* tetragonal CuPt$_6$Zr (P4/mmm), 16 GPa: DFT (PBEsol) R at 589 nm 57.94 %, refractive index n (λ = 589 nm) 4.439, optical constant k at λ = 589 nm 3.555, optical constant k at λ = 193 nm 1.931
* zinc-blende iridium mononitride: r2SCAN meta-GGA R at 589 nm 69.08 %
* ReS2Se4Ta2 (P3m1, trigonal): r2SCAN+D3(BJ) R at 589 nm 27.89 %, refractive index n (λ = 589 nm) 3.052, optical constant k at λ = 589 nm 0.715, refractive index n (λ = 193 nm) 2.143, optical constant k at λ = 193 nm 2.081
* cubic FeO$_6$Sr$_2$Zn (Fm-3m), 6 GPa: r2SCAN meta-GGA R at 589 nm 43.19 %, refractive index n (λ = 589 nm) 3.592, optical constant k at λ = 589 nm 2.051, refractive index n (λ = 193 nm) 1.248, optical constant k at λ = 193 nm 0.343
* trigonal GeIO$_6$Sc (P312): r2SCAN meta-GGA (remark: doubtful: two programs disagree under PBEsol) R at 589 nm 19.29 %, refractive index n (λ = 589 nm) 2.541, optical constant k at λ = 589 nm 0.237, refractive index n (λ = 193 nm) 2.200
* W2AlInO8 (Cm): DFT (PBEsol) (remark: doubtful: two programs disagree under PBEsol) R at 589 nm 21.67 %
* tetragonal Ac$_2$HfN$_2$O$_2$ (I4/mmm): HSE06 hybrid DFT R at 589 nm 18.11 %, refractive index n (λ = 589 nm) 2.482, optical constant k at λ = 589 nm 0.002, refractive index n (λ = 193 nm) 2.266, optical constant k at λ = 193 nm 0.931
* Y2CoNi4Si3 (P-4m2), -1% uniaxial strain along [100]: r2SCAN meta-GGA R at 589 nm 55.55 %, refractive index n (λ = 589 nm) 2.569, optical constant k at λ = 589 nm 3.222, refractive index n (λ = 193 nm) 1.816, optical constant k at λ = 193 nm 1.770